Within HISS, Ba_La in La2Pt6PdB (R-3m, no. 166) (1 out of 8) is found to have an electronic DOS in a window of about ±0.4 eV centered on the Fermi energy of 0.399 states/eV per atom.

Co_La^{0} in MgLa2YCo (P4/mmm, no. 123) (calculated in a cell of 30 atoms) was studied in r2SCAN, where its electronic DOS in a window of about ±0.4 eV centered on the Fermi energy equals 1.058 states/eV per atom, its spin polarization near the Fermi level equals -3.64 %, its total spin magnetic moment of the cell equals 0.473 μB and its maximum local spin moment equals 2.088 μB.

Sc2Pd3Al (P-3m1, no. 164) was studied in HSE12s, where its electronic DOS in a window of about ±0.4 eV centered on the Fermi energy equals 0.434 states/eV per atom.

Co_Cu in stannite Cu2MnGeSe4 (1 out of 8) was studied in PBEsol, where its electronic DOS in a window of about ±0.4 eV centered on the Fermi energy equals 0.358 states/eV per atom, its spin polarization near the Fermi level equals -15.34 %, its total spin magnetic moment of the cell equals 20.24 μB and its maximum local spin moment equals 3.983 μB.

Within LDA, Hf_Ta in Ta2W3Mo2 (C2/m, no. 12) (1 out of 8) is found to have an electronic DOS in a window of about ±0.4 eV centered on the Fermi energy of 0.595 states/eV per atom.

Within r2SCAN, Rh substituting for Ir in Ir2CoGa4 (R-3m) (1 in 8) is found to have an electronic DOS in a window of about ±0.4 eV centered on the Fermi energy of 0.524 states/eV per atom.

Sc_Y^{0} in YSc2Rh3 (P4/mmm, no. 123) (calculated in a cell of 24 atoms) was studied in HSE06, where its electronic DOS in a window of about ±0.4 eV centered on the Fermi energy equals 0.295 states/eV per atom.

KTlTe5 (Cm, no. 8) was studied in HSE06, where its electronic DOS in a window of about ±0.4 eV centered on the Fermi energy equals 0.068 states/eV per atom.

SrPd2SnAs (Cmme) was studied in HSE06, where its electronic DOS in a window of about ±0.4 eV centered on the Fermi energy equals 0.381 states/eV per atom.

Within LDA, Al_In^{0} in Mg9In2Al (P4/mmm, no. 123) (calculated in a cell of 48 atoms) is found to have an electronic DOS in a window of about ±0.4 eV centered on the Fermi energy of 0.374 states/eV per atom.

Within r2SCAN, FeAl2 (Fd-3m, no. 227) is found to have an electronic DOS in a window of about ±0.4 eV centered on the Fermi energy of 0.593 states/eV per atom.

Within SOGGA, a neutral Co-on-Mn antisite in MnCoSi2 (P4/mmm) (32-atom cell) is found to have an electronic DOS in a window of about ±0.4 eV centered on the Fermi energy of 0.454 states/eV per atom.

A neutral Ta-on-Hf antisite in HfTa2Nb2 (R-3m) (35-atom cell) was studied in PBEsol, where its electronic DOS in a window of about ±0.4 eV centered on the Fermi energy equals 1.361 states/eV per atom.

Ta2Au (P-1, no. 2) was studied in HSE12s, where its electronic DOS in a window of about ±0.4 eV centered on the Fermi energy equals 0.626 states/eV per atom.

Ag_Zn in SrPtCuZn (R3m, no. 160) (1 out of 8) was studied in HSE12s, where its electronic DOS in a window of about ±0.4 eV centered on the Fermi energy equals 0.323 states/eV per atom.

Ti2CrZn (P4/mmm, no. 123) was studied in r2SCAN, where its electronic DOS in a window of about ±0.4 eV centered on the Fermi energy equals 0.974 states/eV per atom.

InAl5 (P4/mmm, no. 123) was studied in r2SCAN+D3(BJ)-ATM (remark: doubtful), where its electronic DOS in a window of about ±0.4 eV centered on the Fermi energy equals 0.363 states/eV per atom.

Within PBEsol, Zn_Ga in InGeGaTe3 (P3m1, no. 156) (1 out of 4) is found to have an electronic DOS in a window of about ±0.4 eV centered on the Fermi energy of 0.369 states/eV per atom.

Within r2SCAN+SOC, Sb_Ge in SrCd2Ge2 (I4/mmm, no. 139) (1 out of 10) is found to have an electronic DOS in a window of about ±0.4 eV centered on the Fermi energy of 0.348 states/eV per atom.

S_Se (site 3 of 3) in NbMoSe3Te (P-3m1, no. 164) (1 out of 18) was studied in rVV10, where its electronic DOS in a window of about ±0.4 eV centered on the Fermi energy equals 0.482 states/eV per atom.

Sc3ZrSb2 (P-4m2) was studied in PBEsol, where its electronic DOS in a window of about ±0.4 eV centered on the Fermi energy equals 0.859 states/eV per atom.

Within WC, IrO2 (iridium oxide) (P42/mnm, no. 136) is found to have an electronic DOS in a window of about ±0.4 eV centered on the Fermi energy of 0.465 states/eV per atom.

Within r2SCAN, Nb_W in Hf2W2C3Si (P63/mmc, no. 194) (25% Nb substitution) is found to have an electronic DOS in a window of about ±0.4 eV centered on the Fermi energy of 0.328 states/eV per atom.

Within r2SCAN, Ni_Ir in FeIr4Co3 (C2/m, no. 12) (1 out of 16) (remark: doubtful) is found to have an electronic DOS in a window of about ±0.4 eV centered on the Fermi energy of 1.037 states/eV per atom, a spin polarization near the Fermi level of -7.46 % and a maximum local spin moment of 3.177 μB.